Computed values

optB88-vdW//rev-vdW-DF2 run on dissociation of adsorbed (CH3)2NNH2 into adsorbed CH3N(CH2)NH2 and H on Mo(110) with 1.7 preadsorbed ethylbenzene molecules per nm², 1.75 nm² cell, PhEt: ethylbenzene (remark: the same calculation in rev-vdW-DF2 missed its lab check on clean surfaces' barriers; the search may have missed a lower arrangement of the layer; any barrier to entering the layer is left out) finished: TS energy vs. gas-phase reactant = -0.94 eV